DFT results

r2SCAN+rVV10 gives RbAlBr4 (space group Pnma) an average Rb Bader charge of 0.88 e, an average Al Bader charge of 2.37 e and an average Br Bader charge of -0.81 e.
r2SCAN predicts that Ba₅Ga₂As (space group I4/mcm, No. 140) has an average Ba Bader charge of 1.01 e, an average Ga Bader charge of -1.49 e and an average As Bader charge of -1.98 e.
r2SCAN+rVV10 gives Sc₂Te₃ (space group R3̄, No. 148) an average Sc Bader charge of 1.69 e and an average Te Bader charge of -1.12 e.
r2SCAN gives CaInGa₆ (space group Pmm2, No. 25) an average Ca Bader charge of 1.37 e, an average In Bader charge of 0.09 e and an average Ga Bader charge of -0.24 e.